According to r²SCAN, Mn1 Ni2 Te3 (#194) has a minimal coincident interface area (MCIA) with Ge(001) at 2% tolerance of 113 Å² and a lattice mismatch strain with Ge(001) at the best simple match of 7.7 %. At the r²SCAN level, barium zirconium borate (#148) shows a minimal coincident interface area (MCIA) with Ge(001) at 2% tolerance of 225 Å² and a lattice mismatch strain with Ge(001) at the best simple match of 9.5 %. According to r²SCAN, aluminum oxyfluoride (#62) has a minimal coincident interface area (MCIA) with Ge(001) at 2% tolerance of 80 Å² and a lattice mismatch strain with Ge(001) at the best simple match of 15.1 %.